According to r2SCAN+rVV10, the reaction C4H9S* → C4H9* + S* at a full inhibitor layer of butanethiol (bound by BuSH → C4H9S* + ½ H2; 6.1 per nm²) on clean cobalt (0001) surface (lateral cell area: 1.47 nm²) (remark: other bonds change too) has a S-C distance at the transition state (a bond that the reaction breaks) of 2.54 Å and a lower bound on the transition state's imaginary frequency of 107 cm-1.
According to r2SCAN+rVV10, the reaction CH3S* → CH3* + S* at a full inhibitor layer of methanethiol (bound by MeSH → CH3S* + ½ H2; 7.8 per nm²) on bare Mo(110) (1.54 nm² cell) has a S-C distance at the transition state (a bond that the reaction breaks) of 2.15 Å, a lower bound on the transition state's imaginary frequency of 338 cm-1 and a zero-point correction to the activation barrier of -0.06 eV.